compound	case	functional	remark	energy of the proposed path's top above the separately adsorbed reactants [eV]
reaction Ni(tmeda)Cl* + AlH(CH3)2Cl* → NiH(tmeda)Cl* + Al(CH3)2Cl* on Al-terminated NiAl(100)	tmeda: tetramethylethylenediamine	r²SCAN+rVV10//rev-vdW-DF2	the same calculation in rev-vdW-DF2 missed its lab check; a bond is so stretched that an adsorbate may be little more than its pieces; the barrier may be far too high, as the path may not begin at the reactant's lowest pose; no saddle, as the path falls straight to the products	0.25